DFT results

## CsAuLiCl3 (Ama2)
PBE results
mean atomic volume: 31.4 A^3/atom